Computed values

Crystal  Case  Method  Average DOS within approximately ±0.2 eV of the Fermi level [states/eV per atom]
L12 In3Sc  -1.5% equibiaxial strain in (111)  DFT (PBE)  0.510